## BiCuHgS3 [Pc]
PBE with spin-orbit coupling results
α_R (CBM, PBE): 1.53 eV Å
single-axis share of the CBM spin texture (DFT-PBE): 60 %
energy splitting between the valence-edge valleys at the PBE level: 0.000 meV